Simulation summary

At the r2SCAN+rVV10 level, a free-standing (010) film of 2 cation layers cut from polar orthorhombic (Pca21) HfO2 (polar axis c, with 2 H2O taken up on each face per 26 Å² cell) (remark: not checked against measurements) shows an average bond length d$_{avg}$ of surface O coordinated to 4 metal atoms of 2.16 angstrom, an average Bader charge on surface O atoms bonded to 4 cations of -1.33 e, a mean d(M–OH) for surface OH bonded to 1 cation of 1.99 angstrom, an average Bader charge on surface OH species coordinated to 1 metal atom of -0.66 e, an average M–OH bond length for surface OH coordinated to 2 cations of 2.15 angstrom and a mean QTAIM charge of surface OH with 2 nearest-neighbour cations of -0.67 e.

According to r2SCAN on r2SCAN+rVV10 geometries, a C atom (bonded to 3 F and C; one of 2 alike) of gaseous hexafluoroethane (C2F6) (isolated molecule) has an initial-state Bader charge of C (no core hole) of 1.96 e and a Bader charge on C in the core-hole state, including the charge of the hole of 0.96 e.